Relaxed structures from a DFT study of the gas-phase protolysis InF3 + PH3 → In(PH2)F2 + HF

They can include metastable forms and fragments. Learned potentials proposed many of the starting structures.

A free molecule (2 F, 2 H, 1 In and 1 P atoms, singlet), relaxed in ωB97X-D3(BJ):
6
pbc="F F F"
In -0.618 0.553 -0.352
F -2.535 0.271 -0.209
F -0.297 1.694 -1.892
P 1.065 -0.309 1.171
H 0.448 -1.588 1.185
H 1.938 -0.621 0.096

The products' complex (3 F, 3 H, 1 In and 1 P atoms, singlet), relaxed in ωB97X-D3(BJ):
8
pbc="F F F"
In -0.621 0.205 0.356
F -2.536 0.334 0.11
F 0.054 2.124 0.226
F 0.111 0.912 -1.759
P 0.792 -1.515 1.327
H 0.217 1.706 -1.167
H 0.175 -2.519 0.535
H 1.808 -1.246 0.372

The reactants' complex (3 F, 3 H, 1 In and 1 P atoms, singlet), relaxed in ωB97X-D3(BJ):
8
pbc="F F F"
In -0.853 0.901 -0.73
F -1.494 1.955 0.781
F -2.076 -0.406 -1.504
F 0.459 1.722 -1.914
P 0.711 -0.744 0.597
H 1.731 -0.167 1.373
H 0.085 -1.572 1.546
H 1.438 -1.688 -0.149
